DFT results

At the DD-PBE0 on HSE06 geometries level, Fe replacing Zr in monoclinic ZrO2 (charge -1, spin 5/2, about C1 symmetry, nucleus: O with 3 Zr at 2.12 to 2.20 Å and 1 Fe at 2.34 Å, 2.34 Å from the atom with the most spin) shows an isotropic ¹⁷O hyperfine coupling a of -6.22 MHz, an axial ¹⁷O hyperfine coupling b (A∥ = a + 2b) of -1.77 MHz, a quadrupole coupling eQVzz/h of ¹⁷O of -1.13 MHz and a net spin on the atom (in its Voronoi cell) of 0.043 electrons. At the rev-vdW-DF2 level, AlH(acac) adsorbed on Al/Ir-terminated IrAl(110) (acac: acetylacetonate) (remark: this method missed its lab check; a bond is so stretched that an adsorbate may be little more than its pieces) shows a formation energy (against Al(s), CH4(g), H2O(g) and H2(g)) of 1.00 eV. At the r2SCAN level, a Si dangling bond (backed by two N and one O) near the interface of Si4O5N2 on Si(001) (1.9 Å into the amorphous Si4O5N2 from interface 1, total charge 0, reaction: Si-H + HCl → Si-Cl + H2) (remark: one path at one site in one model; not checked against measurements) shows an energy of the initial state relative to the neutral passivated site alone and HCl in the gas of -0.15 eV, an energy of the transition state relative to the neutral passivated site alone and HCl in the gas of 1.64 eV, an energy of the final state relative to the neutral passivated site alone and HCl in the gas of -0.44 eV and a reaction energy from separated reactants to separated products of -0.43 eV. According to ωB97X-D3(BJ), gaseous [(LiH)2]⁺ (doublet, cation of: lithium hydride dimer) has a Li-Li distance of 3.213 Å and a shortest Li-H distance of 1.745 Å. At the r²SCAN+rVV10 level, a Pca2_1 HfO2 (011) slab in vacuum (8 cation layers) (top and bottom surfaces each with 4 adsorbed H2O per 37 Å² cell, polar direction c) (remark: not checked against measurements; includes the effect of the field from its faces' net charge) shows an excess energy per surface area (mean of both faces, relative to the crystal and free H2O at 0 K) of -0.296 J/m² and an energy relative to the bulk monoclinic (P21/c) phase and free H2O at 0 K of -40.9 meV per cation. At the RPBE level, Zr at the Σ17 (530)/[001] STGB of body-centered cubic Mo (area per solute atom of 0.87 nm²) (remark: the same calculation in r2SCAN missed its lab check) shows a segregation energy from a substitutional site in bulk Mo (negative if bound) (most stable site) of -0.64 eV. At the transition-state theory on r²SCAN+rVV10 level, the reaction O-H* + HfBr4 → O-HfBr3* + HBr (first ligand exchange) on α-cristobalite SiO2(101) with single silanols (one OH per surface Si) at 4.9 per nm² (1.63 nm² simulation cell) (remark: this method missed its lab check on barriers; a lower path may exist) shows a log10 of the rate of crossing the barrier in s⁻¹ (from the gas at 1 Torr, per free site, 200 °C) of 3.7, a log10 of the rate of crossing the barrier in s⁻¹ (from the gas at 1 Torr, per free site, 300 °C) of 3.0, a log10 of the rate of crossing the barrier in s⁻¹ (from the gas at 1 Torr, per free site, 400 °C) of 2.5, a log10 of the rate constant of crossing the barrier in s⁻¹ (from the adsorbed state, 100 °C) of 4.2, a log10 of the rate constant of crossing the barrier in s⁻¹ (from the adsorbed state, 200 °C) of 6.0 and a log10 of the rate constant of crossing the barrier in s⁻¹ (from the adsorbed state, 300 °C) of 7.2. At the RPBE level, an As dangling-bond defect (two Ga back bonds) in the near-interface region of the Al2O3/GaAs(001) stack with As-terminated GaAs (0.7 Å into the GaAs from interface 1, the upper As-terminated (001) face of GaAs against Al2O3, total charge 0, reaction: among the atoms of As• + H2O, a step that breaks O-H and forms As-H and Al-O) (remark: one path at one site in one model; a more direct path may be much lower; the reactants have a lower arrangement; not checked against measurements) shows a forward barrier of 0.38 eV.